DFT results

An ordered alloy with As substituting for 1 of 8 N atoms in AlN (space group P6₃mc) (hexagonal wurtzite, P3m1-symmetric Al₈N₇As cell with no net charge, stretched along [0001], free of lateral and shear stress) was studied in PBEsol, where its true tensile stress (at 1% tensile strain) equals 2.81 GPa, its true tensile stress (at 2.5% tensile strain) equals 7.02 GPa, its true tensile stress (at 5% tensile strain) equals 13.9 GPa, its true tensile stress (at 7.5% tensile strain) equals 20.1 GPa, its true tensile stress (at 8.8% tensile strain) equals 22.8 GPa and its true tensile stress (at 10% tensile strain) equals 25.3 GPa.